{"formula": "HBr on amorphous SiO₂ with 4.1 OH/nm²", "case": "molecular adsorption, coverage 0.69 nm⁻²", "xc": "ωB97M-V//r²SCAN+rVV10", "remark": "the same calculation in r2SCAN+rVV10 missed its lab check; one small patch, and a learned potential made the glass; the surface is metastable, as it has a lower form", "adsorption energy (negative if bound) [eV]": -0.35}